Relaxed structures from a DFT study of interstitial Cr in Al7BN8 (Cm)

They can include metastable forms and reference structures, such as a clean host or a free molecule. Learned potentials proposed many of the starting structures, and made any amorphous part.

A periodic cell (Al105B15CrN120, charge -2, atomic moments summing to 1.9 μB), relaxed in r2SCAN with forces of up to 0.11 eV/Å left:
241
Lattice="9.7746 -9.1373 5.2844 -9.7746 -9.1373 -5.2844 4.8652 -9.1373 -10.5552" pbc="T T T"
Al 0.064 -22.851 -13.131
Al 0.065 -19.791 -13.131
N -1.851 -19.68 -13.074
N -1.852 -16.885 -13.067
Al 0.06 -16.77 -13.145
Al -4.845 -16.744 -13.121
Al 0.056 -13.694 -13.149
N 0.809 -21.321 -12.282
B -2.432 -18.255 -12.259
N 0.65 -18.274 -12.271
N -4.237 -15.224 -12.278
Al -2.397 -15.228 -12.275
N 0.8 -15.235 -12.315
N 2.968 -15.261 -10.765
N 2.98 -21.321 -10.671
N -1.885 -18.265 -10.676
N -1.915 -12.183 -10.679
Al 0.002 -18.27 -10.553
Al -4.899 -15.224 -10.56
Al 0.113 -15.239 -10.557
Al -0.012 -12.183 -10.558
N 3.129 -12.183 -10.554
N 3.112 -24.369 -10.52
Al 0.11 -21.32 -10.535
N 3.112 -18.272 -10.52
N -1.763 -15.23 -10.55
Al -2.413 -13.744 -9.66
N 0.603 -13.697 -9.666
Al 2.49 -13.736 -9.736
N 5.548 -13.721 -9.667
N 0.602 -10.668 -9.666
Al 2.49 -10.629 -9.735
N 5.548 -10.645 -9.667
N 5.465 -25.939 -9.613
Al 2.489 -22.869 -9.64
N 5.485 -22.823 -9.638
N 0.605 -19.776 -9.635
Al 2.489 -19.771 -9.641
N 5.485 -19.819 -9.638
N 0.611 -16.77 -9.634
Al 2.493 -16.774 -9.629
N -4.27 -16.711 -9.636
Al -2.394 -16.72 -9.649
N 5.465 -16.702 -9.613
N -4.287 -13.726 -9.646
N 3.164 -13.949 -8.047
N 3.163 -10.418 -8.047
Al 4.951 -22.852 -7.861
Al 0.063 -19.813 -7.857
Al 4.951 -19.789 -7.861
Al 9.83 -19.81 -7.865
Al 0.068 -16.75 -7.854
Al 9.835 -16.734 -7.861
Al -0.001 -13.767 -7.894
Al -4.793 -13.684 -7.856
Al 4.994 -13.746 -7.891
Al -4.792 -10.681 -7.857
Al -0.001 -10.599 -7.894
Al 4.994 -10.621 -7.891
N 3.036 -22.948 -7.802
N 7.912 -22.711 -7.806
N 7.912 -19.93 -7.807
N 3.036 -19.694 -7.803
N 3.014 -16.949 -7.765
Al 4.929 -16.76 -7.837
N -1.849 -16.642 -7.811
N 7.923 -16.618 -7.783
N -1.9 -13.882 -7.822
N 7.923 -13.823 -7.79
N -6.718 -10.807 -7.802
N -1.899 -10.484 -7.822
N 3.014 -7.417 -7.765
N 0.438 -12.183 -7.108
Cr 2.461 -12.184 -7.138
N 0.652 -21.321 -6.993
Al 2.492 -21.321 -6.981
N 5.701 -21.321 -7.016
B 7.333 -21.32 -7.006
N 10.421 -21.321 -6.998
N 0.81 -18.289 -7.015
B 2.457 -18.284 -7.01
N 5.537 -18.28 -6.994
Al 7.377 -18.276 -6.99
N 10.575 -18.269 -7.031
Al 2.495 -15.266 -6.963
N 5.734 -15.25 -6.996
N -4.073 -15.229 -7.015
B -2.451 -15.223 -7.017
N 0.646 -15.239 -6.99
B 7.343 -15.249 -6.974
N 10.425 -15.23 -6.987
B -7.287 -12.183 -7.016
N -4.174 -12.183 -6.996
Al -2.303 -12.183 -6.968
N 5.498 -12.183 -6.996
Al 7.357 -12.184 -6.975
N -4.073 -9.137 -7.015
B -2.451 -9.143 -7.017
N 0.646 -9.128 -6.989
Al 2.495 -9.101 -6.963
N 5.734 -9.117 -6.995
N 12.743 -18.242 -5.481
N 2.98 -18.305 -5.394
N -1.913 -15.232 -5.408
N 7.889 -15.239 -5.391
N -6.739 -12.183 -5.415
B 2.754 -12.184 -5.381
N -1.912 -9.134 -5.408
N 2.98 -6.061 -5.394
N 3.133 -21.32 -5.259
Al 5.005 -21.32 -5.261
Al 0.123 -18.284 -5.26
Al 4.875 -18.28 -5.276
N 8.012 -18.273 -5.265
Al 9.887 -18.265 -5.273
Al -0.017 -15.238 -5.273
Al 9.777 -15.233 -5.269
Al -4.842 -12.183 -5.284
Al 0.242 -12.183 -5.268
N 8.01 -12.183 -5.251
Al -4.745 -9.141 -5.257
Al -0.017 -9.128 -5.273
Al 0.123 -6.082 -5.26
N 3.137 -15.284 -5.218
Al 5.012 -15.24 -5.249
N -1.723 -12.183 -5.22
Al 4.888 -12.183 -5.194
N -6.621 -9.147 -5.249
N 3.136 -9.083 -5.218
Al 5.012 -9.126 -5.249
N 0.614 -19.83 -4.36
Al 2.497 -19.841 -4.36
N 5.487 -19.778 -4.362
Al 7.361 -19.759 -4.376
Al -2.39 -16.781 -4.384
N 5.504 -16.793 -4.352
Al 7.381 -16.784 -4.363
N 0.612 -16.745 -4.354
N 10.386 -16.734 -4.35
N -4.254 -13.683 -4.35
Al -2.362 -13.668 -4.357
N 5.54 -13.725 -4.356
Al 7.391 -13.688 -4.363
N 10.38 -13.728 -4.35
N -4.253 -10.683 -4.35
Al -2.361 -10.698 -4.357
Al 7.39 -10.678 -4.363
Al -7.233 -10.648 -4.376
N 5.54 -10.641 -4.356
N -4.265 -7.593 -4.362
Al -2.39 -7.585 -4.383
N 0.612 -7.621 -4.354
N 0.614 -4.536 -4.36
Al 2.497 -4.525 -4.36
Al 2.496 -16.777 -4.345
Al 12.268 -16.729 -4.345
N 0.567 -13.78 -4.301
N 0.567 -10.587 -4.301
Al -7.286 -7.681 -4.338
Al 2.496 -7.589 -4.345
Al 2.441 -13.905 -4.176
Al 2.441 -10.462 -4.177
N 3.252 -12.183 -4.002
Al 0.074 -16.776 -2.574
Al 4.949 -16.751 -2.574
Al 9.842 -16.754 -2.57
Al 4.905 -13.734 -2.598
Al 9.837 -13.691 -2.572
Al 4.906 -10.633 -2.598
Al 0.074 -7.589 -2.574
Al 4.949 -7.614 -2.574
N -1.845 -4.69 -2.55
Al 0.071 -4.571 -2.584
N -1.845 -16.868 -2.547
N 7.926 -16.862 -2.526
N 3.042 -16.707 -2.506
Al 0.055 -13.711 -2.537
N -1.855 -13.578 -2.493
N 7.926 -13.576 -2.518
N -1.855 -10.788 -2.493
N 7.926 -10.79 -2.518
Al 0.055 -10.655 -2.537
N 3.042 -7.659 -2.506
N -1.845 -7.498 -2.547
N 3.056 -4.421 -2.518
N 3.005 -14.044 -2.359
N 3.005 -10.322 -2.359
Al 2.543 -12.183 -1.846
N 5.681 -12.183 -1.759
N 0.666 -18.292 -1.718
Al 2.508 -18.313 -1.689
N 0.791 -15.27 -1.694
Al -2.375 -15.233 -1.699
N 5.541 -15.236 -1.711
Al 7.376 -15.224 -1.707
N 10.584 -15.215 -1.731
B 12.232 -15.22 -1.726
B -2.426 -12.183 -1.707
N 0.682 -12.183 -1.73
B 7.325 -12.183 -1.738
Al -2.375 -9.133 -1.699
N 0.791 -9.096 -1.695
N 5.541 -9.129 -1.712
Al 7.376 -9.142 -1.708
B -2.419 -6.122 -1.742
N 0.666 -6.073 -1.718
Al 2.508 -6.053 -1.688
Al -2.375 -3.045 -1.728
N 0.838 -3.045 -1.746
B 2.46 -15.274 -1.638
B 2.46 -9.093 -1.639
N 7.858 -12.183 -0.129
N 2.975 -15.281 -0.044
Al 0.121 -15.249 0.046
Al 4.873 -15.241 0.004
N 8.021 -15.225 0.018
Al 0.026 -12.183 -0.011
N 3.125 -12.183 -0.031
Al 4.997 -12.184 -0.003
Al 9.759 -12.183 0.004
Al 0.121 -9.118 0.045
N 2.975 -9.085 -0.044
Al 4.873 -9.126 0.003
N 8.021 -9.141 0.018
Al 0.005 -6.072 -0.002
N 3.154 -6.082 0.036
Al 5.029 -6.088 0.028
Al 0.155 -3.046 0.015
Al 0.005 -0.019 -0.002
Al 2.503 -13.673 0.889
N 5.492 -13.729 0.909
Al 7.373 -13.735 0.901
Al 2.503 -10.694 0.888
N 5.492 -10.638 0.909
Al 7.373 -10.63 0.9
N 5.509 -7.636 0.922
Al 2.488 -7.548 0.946
Al 2.542 -4.58 0.909
Al 9.846 -10.658 2.7
N 7.93 -10.539 2.734
B 7.356 -9.107 3.542

A periodic cell (Al105B15CrN120, charge -3, atomic moments summing to 2.5 μB), relaxed in r2SCAN with forces of up to 0.10 eV/Å left:
241
Lattice="9.7746 -9.1373 5.2844 -9.7746 -9.1373 -5.2844 4.8652 -9.1373 -10.5552" pbc="T T T"
N -1.822 -19.668 -13.088
N -1.846 -16.882 -13.075
Al -4.846 -16.751 -13.126
N 0.816 -21.321 -12.295
B -2.422 -18.26 -12.267
N 0.66 -18.267 -12.281
N -4.237 -15.225 -12.288
Al -2.397 -15.228 -12.287
N 0.798 -15.23 -12.325
N 2.962 -15.253 -10.765
N 2.983 -21.321 -10.679
N -1.879 -18.266 -10.685
N -1.917 -12.183 -10.691
Al 0.007 -18.271 -10.564
Al -4.899 -15.224 -10.569
N -1.762 -15.232 -10.562
Al 0.114 -15.237 -10.565
Al -0.012 -12.183 -10.563
N 3.131 -12.183 -10.559
N 3.11 -24.375 -10.524
Al 0.121 -21.321 -10.545
N 3.11 -18.267 -10.525
N -4.27 -16.713 -9.65
Al -2.395 -16.723 -9.66
N -4.284 -13.725 -9.657
Al -2.408 -13.747 -9.669
N 0.598 -13.698 -9.674
Al 2.487 -13.723 -9.714
N 5.553 -13.723 -9.682
N 0.598 -10.668 -9.673
Al 2.487 -10.643 -9.713
N 5.553 -10.644 -9.682
N 5.464 -25.947 -9.616
Al 2.494 -22.87 -9.649
N 5.485 -22.825 -9.648
N 0.613 -19.775 -9.645
Al 2.494 -19.771 -9.65
N 5.485 -19.816 -9.648
N 0.61 -16.77 -9.643
Al 2.492 -16.769 -9.633
N 5.464 -16.695 -9.616
N 3.173 -13.957 -8.041
N 3.172 -10.411 -8.04
Al 4.953 -22.852 -7.87
Al 0.062 -19.814 -7.869
Al 4.953 -19.789 -7.871
Al 0.065 -16.751 -7.863
Al 0.007 -13.759 -7.897
Al -4.783 -13.685 -7.865
Al 4.999 -13.739 -7.902
Al -4.783 -10.681 -7.866
Al 0.006 -10.607 -7.897
Al 4.999 -10.628 -7.902
N 3.038 -22.945 -7.812
N 7.909 -22.711 -7.824
N 7.909 -19.93 -7.824
N 3.039 -19.696 -7.812
N 3.016 -16.953 -7.773
Al 4.929 -16.753 -7.841
N -1.851 -16.647 -7.821
N 7.928 -16.621 -7.791
N -1.897 -13.891 -7.834
N 7.953 -13.835 -7.803
N -6.712 -10.816 -7.809
N -1.898 -10.475 -7.834
N 3.015 -7.414 -7.773
N 0.412 -12.183 -7.106
N 5.588 -12.183 -7.075
N 0.656 -21.321 -7.003
Al 2.497 -21.321 -6.989
N 5.702 -21.32 -7.026
B 7.332 -21.321 -7.018
N 10.416 -21.321 -7.006
N 0.812 -18.292 -7.025
B 2.458 -18.291 -7.014
N 5.538 -18.279 -7.004
Al 7.378 -18.276 -7.002
N 10.573 -18.274 -7.04
Al 2.5 -15.273 -6.968
N -4.072 -15.234 -7.027
B -2.45 -15.231 -7.028
N 0.647 -15.243 -6.998
N 5.743 -15.247 -7.006
B 7.353 -15.243 -6.983
N 10.434 -15.237 -6.996
B -7.282 -12.183 -7.023
N -4.158 -12.183 -7.009
Al -2.273 -12.183 -6.979
Cr 2.505 -12.184 -6.988
Al 7.41 -12.183 -7.002
N -4.072 -9.132 -7.027
B -2.451 -9.135 -7.028
N 0.647 -9.124 -6.997
Al 2.5 -9.094 -6.968
N 5.743 -9.12 -7.006
N 12.737 -18.251 -5.481
N 2.98 -18.317 -5.405
N -1.912 -15.24 -5.421
N 7.896 -15.237 -5.401
N -6.727 -12.183 -5.421
N -1.912 -9.127 -5.42
N 2.979 -6.05 -5.404
N 3.135 -21.32 -5.266
Al 5.007 -21.32 -5.27
Al 0.118 -18.291 -5.272
Al 4.876 -18.279 -5.285
N 8.013 -18.271 -5.277
Al 9.889 -18.267 -5.28
Al -0.016 -15.245 -5.282
Al 5.004 -15.233 -5.262
Al 9.781 -15.233 -5.28
Al -4.827 -12.183 -5.297
Al 0.268 -12.183 -5.261
Al 4.922 -12.183 -5.312
N 8.026 -12.183 -5.263
N -6.618 -9.153 -5.256
Al -4.742 -9.14 -5.269
Al -0.016 -9.121 -5.281
Al 5.004 -9.133 -5.262
Al 0.118 -6.075 -5.272
N 3.132 -15.314 -5.223
N -1.716 -12.183 -5.224
B 2.901 -12.183 -5.206
N 3.131 -9.052 -5.222
N 0.616 -19.834 -4.369
Al 2.5 -19.844 -4.365
N 5.491 -19.778 -4.373
Al 7.366 -19.757 -4.384
Al -2.39 -16.787 -4.396
N 0.606 -16.757 -4.363
N 5.505 -16.791 -4.367
Al 7.379 -16.781 -4.376
N 10.385 -16.734 -4.358
N -4.24 -13.686 -4.366
Al -2.347 -13.67 -4.368
N 5.54 -13.713 -4.384
Al 7.385 -13.684 -4.377
N 10.388 -13.729 -4.36
Al -7.228 -10.651 -4.38
N -4.24 -10.681 -4.365
Al -2.347 -10.697 -4.368
N 5.54 -10.653 -4.384
Al 7.386 -10.682 -4.378
N -4.265 -7.588 -4.377
Al -2.391 -7.58 -4.396
N 0.606 -7.609 -4.363
N 0.616 -4.533 -4.369
Al 2.5 -4.522 -4.364
Al 2.49 -16.793 -4.348
Al 12.266 -16.736 -4.348
N 0.556 -13.794 -4.305
N 0.556 -10.573 -4.305
Al -7.287 -7.69 -4.343
Al 2.49 -7.574 -4.347
Al 2.441 -13.908 -4.194
Al 2.441 -10.459 -4.193
N 3.238 -12.183 -3.763
N -1.849 -16.879 -2.556
Al 0.069 -16.789 -2.582
Al 9.84 -16.753 -2.579
Al 4.943 -16.746 -2.589
Al -4.78 -13.72 -2.591
Al 4.856 -13.704 -2.64
Al 9.836 -13.689 -2.584
Al 4.856 -10.662 -2.64
Al -4.78 -10.647 -2.591
Al -4.801 -7.629 -2.602
Al 0.068 -7.577 -2.582
Al 4.943 -7.62 -2.588
N -1.849 -7.488 -2.557
N -1.848 -4.686 -2.56
Al -4.814 -4.554 -2.607
Al 0.069 -4.567 -2.594
N 7.923 -16.856 -2.537
N 3.04 -16.746 -2.516
Al 0.066 -13.721 -2.54
N -1.851 -13.582 -2.499
N 7.928 -13.574 -2.533
N -1.851 -10.784 -2.499
N 7.928 -10.793 -2.533
Al 0.065 -10.646 -2.54
N 3.039 -7.62 -2.515
N 3.062 -4.413 -2.524
N 2.979 -14.11 -2.359
N 2.979 -10.257 -2.358
Al 2.543 -12.183 -1.911
N 5.687 -12.183 -1.772
B 7.315 -12.183 -1.75
B -2.424 -6.111 -1.751
N 0.84 -3.046 -1.753
N 0.662 -18.303 -1.724
Al 2.506 -18.332 -1.692
N 0.776 -15.293 -1.694
Al -2.367 -15.239 -1.707
N 5.527 -15.22 -1.738
Al 7.362 -15.213 -1.726
N 10.586 -15.211 -1.741
B 12.232 -15.213 -1.729
B -2.419 -12.183 -1.718
N 0.677 -12.183 -1.739
Al 7.362 -9.153 -1.726
Al -2.367 -9.127 -1.707
N 0.776 -9.073 -1.694
N 5.527 -9.146 -1.738
N 0.662 -6.064 -1.724
Al 2.506 -6.034 -1.692
Al -2.38 -3.046 -1.73
B 2.45 -15.308 -1.639
B 2.45 -9.058 -1.639
N 2.969 -15.297 -0.051
N 3.119 -12.183 -0.066
N 7.858 -12.183 -0.136
N 2.969 -9.069 -0.051
Al 0.118 -15.258 0.043
Al 4.868 -15.237 -0.02
N 8.016 -15.22 0.001
Al 0.029 -12.183 -0.023
Al 4.992 -12.183 -0.026
Al 9.757 -12.183 -0.007
Al 0.118 -9.109 0.043
Al 4.868 -9.129 -0.019
N 8.016 -9.146 0.001
Al -0.001 -6.068 -0.008
N 3.157 -6.076 0.029
Al 5.032 -6.089 0.016
Al 0.156 -3.046 0.01
Al -0.001 -0.024 -0.009
Al 2.504 -13.674 0.862
N 5.486 -13.727 0.896
Al 7.367 -13.734 0.889
Al 2.504 -10.692 0.862
N 5.486 -10.639 0.896
Al 7.366 -10.632 0.889
N 5.509 -7.641 0.907
Al 2.488 -7.539 0.942
Al 2.547 -4.578 0.904
Al 4.96 -10.675 2.677
Al 9.844 -10.662 2.691
N 7.927 -10.542 2.724
Al 4.974 -7.6 2.682
B 7.35 -9.118 3.534

A periodic cell (Al105B15CrN120, charge -1, atomic moments summing to 1.1 μB), relaxed in r2SCAN with forces of up to 0.13 eV/Å left:
241
Lattice="9.7746 -9.1373 5.2844 -9.7746 -9.1373 -5.2844 4.8652 -9.1373 -10.5552" pbc="T T T"
Al 0.047 -22.852 -13.13
Al 0.055 -19.788 -13.143
N -1.861 -19.685 -13.097
N -1.86 -16.878 -13.102
Al 0.057 -16.762 -13.145
Al -4.824 -16.737 -13.139
Al 0.055 -13.697 -13.146
N 0.797 -21.317 -12.287
B -2.437 -18.285 -12.285
N 0.645 -18.274 -12.284
N -4.234 -15.226 -12.273
Al -2.389 -15.231 -12.294
N 0.822 -15.231 -12.312
N -1.924 -12.13 -10.837
N 2.954 -21.312 -10.656
N -1.92 -18.279 -10.742
N 3.014 -15.24 -10.702
Al 4.853 -21.32 -10.552
Al -0.021 -18.262 -10.567
Al -4.896 -15.226 -10.55
N -1.736 -15.215 -10.569
Al 0.147 -15.229 -10.553
Al -0.025 -12.202 -10.562
N 3.112 -24.366 -10.525
Al 0.109 -21.316 -10.534
N 3.12 -18.282 -10.537
N 3.137 -12.171 -10.539
Al 4.858 -9.143 -10.545
Al -2.41 -13.654 -9.819
N 0.649 -16.771 -9.671
Al 2.515 -16.776 -9.66
Al -2.395 -16.727 -9.675
N -4.278 -13.708 -9.661
N 0.699 -13.696 -9.698
Al 2.55 -13.69 -9.679
N 5.479 -25.915 -9.637
Al 2.478 -22.874 -9.637
N 5.477 -22.82 -9.643
N 0.582 -19.764 -9.634
Al 2.468 -19.756 -9.64
N 5.478 -19.825 -9.641
N -4.286 -16.732 -9.64
N 5.462 -16.741 -9.624
N 5.461 -13.722 -9.625
N 0.577 -10.7 -9.624
Al 2.469 -10.709 -9.628
N 5.494 -10.634 -9.633
N -1.526 -12.926 -8.294
N -1.739 -17.045 -7.977
Al 4.95 -22.853 -7.86
Al 0.062 -19.817 -7.852
Al 4.94 -19.782 -7.866
Al 9.826 -19.81 -7.856
Al 0.106 -16.785 -7.901
Al -4.788 -13.714 -7.85
Al 0.227 -13.622 -7.919
Al -4.834 -10.653 -7.87
Al 4.956 -10.67 -7.859
N 3.031 -22.969 -7.796
N 7.913 -22.723 -7.837
N 7.908 -19.892 -7.844
N 3.028 -19.672 -7.801
N 3.025 -16.874 -7.798
Al 4.936 -16.763 -7.848
Al 9.805 -16.751 -7.824
N 7.895 -16.626 -7.78
N 7.905 -13.831 -7.786
Al 4.936 -13.695 -7.846
N 3.022 -13.59 -7.799
N -6.743 -10.773 -7.814
N 3.046 -10.781 -7.794
Al 0.036 -10.643 -7.847
N -1.875 -10.34 -7.767
N 3.033 -7.485 -7.794
B -2.025 -14.103 -7.669
N 0.656 -21.327 -6.992
Al 2.495 -21.321 -6.982
N 5.683 -21.309 -7.037
B 7.337 -21.277 -7.035
N 10.42 -21.322 -6.998
N 0.842 -18.292 -7.005
B 2.449 -18.29 -6.987
N 5.529 -18.276 -6.992
Al 7.369 -18.277 -6.976
N 10.571 -18.285 -6.989
N -4.481 -15.311 -6.978
N 0.615 -15.22 -6.999
Al 2.479 -15.237 -6.977
N 5.692 -15.229 -7.01
B 7.323 -15.229 -6.987
N 10.411 -15.231 -6.986
B -7.32 -12.197 -7.019
N -4.229 -12.157 -7.004
N 5.536 -12.183 -6.991
Al 7.376 -12.182 -6.98
N 0.882 -12.136 -6.985
B 2.467 -12.146 -6.97
Al -2.405 -11.954 -6.965
N -4.089 -9.11 -7.021
B -2.431 -9.077 -7.026
N 0.654 -9.127 -6.993
Al 2.494 -9.135 -6.983
N 5.698 -9.138 -7.023
Cr -2.473 -15.55 -6.858
N 2.989 -18.276 -5.396
N 12.731 -18.292 -5.357
N 7.855 -15.225 -5.395
N -6.798 -12.188 -5.404
N 3.003 -12.175 -5.387
N -1.913 -9.111 -5.381
N 2.977 -6.089 -5.39
N 3.124 -21.31 -5.258
Al 4.997 -21.303 -5.269
Al 0.116 -18.271 -5.257
Al 4.884 -18.277 -5.272
N 3.125 -15.228 -5.255
Al 5.003 -15.227 -5.255
Al 9.754 -15.229 -5.268
Al -4.899 -12.19 -5.289
N -1.747 -12.16 -5.255
Al 0.132 -12.174 -5.253
Al 4.891 -12.177 -5.27
N 8.008 -12.184 -5.253
N -6.634 -9.138 -5.265
Al -4.755 -9.133 -5.264
Al -0.018 -9.129 -5.278
N 3.134 -9.14 -5.261
Al 5.013 -9.137 -5.263
Al 0.12 -6.084 -5.257
N 8.005 -18.269 -5.249
Al 9.88 -18.283 -5.239
Al 0.001 -15.219 -5.227
N -1.845 -15.28 -4.987
N 0.604 -19.821 -4.359
Al 2.485 -19.823 -4.367
N 5.505 -19.773 -4.356
Al 7.389 -19.776 -4.356
N 5.488 -16.773 -4.355
Al 7.371 -16.775 -4.357
Al 2.498 -16.726 -4.364
Al 12.253 -16.723 -4.35
N -4.297 -13.683 -4.354
Al 2.503 -13.728 -4.365
N 5.491 -13.682 -4.354
Al 7.372 -13.675 -4.361
N -4.272 -10.688 -4.368
Al -2.39 -10.669 -4.35
N 5.505 -10.68 -4.354
Al 7.385 -10.682 -4.368
Al -7.269 -10.631 -4.38
N 0.612 -10.623 -4.356
Al 2.492 -10.626 -4.366
Al 2.472 -7.653 -4.38
Al -7.278 -7.649 -4.381
N -4.273 -7.585 -4.365
Al -2.39 -7.57 -4.361
N 0.601 -7.633 -4.367
N 0.616 -4.541 -4.359
Al 2.497 -4.526 -4.358
N 0.63 -16.742 -4.348
N 10.371 -16.727 -4.348
Al -2.409 -13.654 -4.332
N 0.632 -13.707 -4.35
N 10.37 -13.729 -4.35
Al -2.422 -16.855 -4.233
Al 0.07 -16.775 -2.573
Al 9.835 -16.752 -2.568
Al 4.944 -16.729 -2.576
Al 0.058 -13.687 -2.58
Al 4.947 -13.722 -2.577
Al 9.837 -13.699 -2.57
Al 0.065 -10.672 -2.579
Al 4.94 -10.674 -2.582
Al 4.862 -7.697 -2.597
Al 0.09 -7.598 -2.58
Al 0.091 -4.585 -2.577
N 7.92 -16.818 -2.519
N 3.03 -16.623 -2.52
N 3.034 -13.836 -2.523
N 7.921 -13.598 -2.519
N -1.861 -13.538 -2.48
N 7.92 -10.896 -2.511
N -1.847 -10.778 -2.515
N 3.027 -10.552 -2.528
N 2.971 -7.798 -2.539
N -1.832 -7.485 -2.523
N -1.831 -4.695 -2.522
N 3.034 -4.407 -2.524
N -1.851 -16.93 -2.435
N 0.658 -18.281 -1.705
Al 2.498 -18.275 -1.703
Al -2.387 -15.224 -1.7
N 0.807 -15.229 -1.741
B 2.448 -15.231 -1.728
N 5.536 -15.225 -1.711
Al 7.375 -15.213 -1.691
N 10.596 -15.225 -1.726
B 12.225 -15.225 -1.706
B -2.428 -12.191 -1.706
N 0.652 -12.183 -1.712
Al 2.491 -12.19 -1.71
N 5.7 -12.2 -1.739
B 7.349 -12.214 -1.741
Al 7.371 -9.299 -1.703
N 5.53 -9.174 -1.71
Al -2.38 -9.131 -1.706
N 0.802 -9.146 -1.734
B 2.425 -9.135 -1.735
B -2.406 -6.096 -1.733
N 0.699 -6.092 -1.724
Al 2.565 -6.092 -1.702
Al -2.38 -3.05 -1.703
N 0.823 -3.044 -1.738
N 2.974 -15.232 -0.134
N 7.868 -12.195 -0.112
N 2.966 -9.134 -0.129
Al 0.124 -15.231 0.02
Al 4.877 -15.228 0.003
N 8.02 -15.22 0.03
N 3.136 -12.184 0.01
Al 5.015 -12.188 0.018
Al 9.765 -12.187 0.009
Al 0.123 -9.145 0.019
Al 4.867 -9.147 0.005
N 8.001 -9.147 0.037
Al 0.039 -6.097 -0.011
Al 0.141 -3.036 0.018
N 3.052 -6.096 0.08
Al 4.913 -6.109 0.088
Al 2.494 -13.676 0.895
N 5.504 -13.732 0.918
Al 7.385 -13.737 0.923
Al 2.492 -10.688 0.889
Al 7.382 -10.652 0.929
N 5.502 -10.643 0.922
Al 2.469 -7.599 0.934
Al 2.472 -4.59 0.932
N 5.468 -7.665 0.958
Al 9.845 -10.653 2.708
N 7.931 -10.543 2.771
B 7.349 -9.139 3.605
